We ran r2SCAN meta-GGA on a Ga atom (bonded to 3 O and 1 H; to 4 O without the defect; 1.58 Å from the defect) at an O vacancy holding one H (charge +1; as H on metal; the missing O was bonded to 1 Ga and 2 Zn; nearest metals Ga at 1.6 Å, Zn at 2.0 Å, Zn at 2.1 Å, Zn at 3.4 Å and Ga at 3.6 Å) in InGaZnO4 in a low-density amorphous state at 5.24 g/cm³ (remark: not checked against measurements; a learned potential made the glass; without the cell's charged background, about 0.2 eV higher per unit of positive charge; with the core hole its sign may differ) and found that its Ga 1s binding energy shift in the initial-state approximation, relative to the Ga mean in the pristine film is -0.04 eV and its initial-state Ga 1s core-level binding energy shift relative to the same atom in the defect-free structure is 0.70 eV.